DFT results

1. ThHfTe4I4 (C2, No. 5): r²SCAN+rVV10 DOS effective mass of electrons m_de 1.25 m_0, m*_e along the lightest axis 0.18 m_0, heaviest principal electron mass 2.52 m_0, energy separation to the next conduction band at the CBM 0.61 eV, m*_DOS,h 4.13 m_0, minimum eigenvalue of the hole effective-mass tensor 0.70 m_0
2. Gd3TiBi5 (P63/mcm): a learned potential, Reuss's bound at 300 K, on a structure that the potential relaxed and DFT didn't Reuss-averaged bulk modulus B_R at room temperature (ML potential) 64.2 GPa
3. Cr2TiSe4 (C2/m, No. 12): r2SCAN meta-GGA total magnetic moment per atom 1.14 Bohr magnetons per atom
4. LaCl (P63/mmc): GGA-PBEsol electron-phonon resistivity at 300 K 17.1 μΩ·cm
5. cubic perovskite cesium calcium bromide: HSE06 hybrid DFT theoretical electronic band gap 5.70 eV
6. BiTaO4 (C2/c): r2SCAN meta-GGA (remark: without LO-TO splitting) highest phonon wavenumber at q = 0 (without LO–TO splitting) 902 1/cm
7. Mg2Pt2B (P4/mbm), wavelength: 633, thickness: 10: GGA-PBEsol b* component in CIE L*a*b* color space -5, C* value in CIELAB colour space 5, total solar absorptance of a smooth, flat surface 41 %, T_vis (daylight, 10 nm thick film) 41 %, energy width of the hyperbolic regime 0.00 eV, polarised reflectance contrast ΔR at 633 nm 42 points
8. ZrGe2O6 (P-31m, No. 162): HSE06 hybrid DFT theoretical smallest direct band-gap energy E_g,dir 5.54 eV
9. Li2Ba2CeO5 (C2/m, No. 12), temperature: 300: Boltzmann equation in PET-OMat, on a structure that the potential relaxed and DFT didn't orientationally averaged κ_ph at room temperature from the BTE with MLIP force constants 2.93 W m⁻¹ K⁻¹, lattice thermal conductivity (LTC) along the highest-LTC direction, MLFF-based BTE, 300 K 4.10 W m⁻¹ K⁻¹, lattice contribution to the thermal conductivity at room temperature, minimized over direction (Boltzmann equation, ML interatomic potential) 2.10 W m⁻¹ K⁻¹, ratio of maximum to minimum directional lattice thermal conductivity at room temperature from the Boltzmann transport equation with a machine learning interatomic potential 1.96, isotopically pure mean κ_L at room temperature (MLIP, BTE) 2.95 W m⁻¹ K⁻¹, average phonon broadening relative to mode frequency at room temperature from the BTE with a machine-learning force field 4.1 %
10. NaBa2O (Cmme, No. 67): r2SCAN meta-GGA theoretical electronic band gap 0.00 eV
11. Ca3La(BO3)3 (Amm2, No. 38): r2SCAN meta-GGA E_f -3.17 eV/atom
12. CsCuTiSe3 (Cmc21): r²SCAN+rVV10 E_f -1.17 eV/atom